Calculations on a 6-atom Rh cluster on hydroxylated monoclinic HfO2(-111), with 2.3 terminal OH and 2.3 bridging OH per nm² (lowest flat-lying form) with r²SCAN+rVV10 yield a shortest Rh-Rh distance within the cluster of 2.40 Å, a shortest distance to a surface O atom of 2.13 Å, a net Bader charge on the cluster of 0.23 e, a net Hirshfeld spin moment on the cluster of 3.8 μB and an adhesion energy against the free cluster frozen in this shape (positive if bound) of 6.22 eV.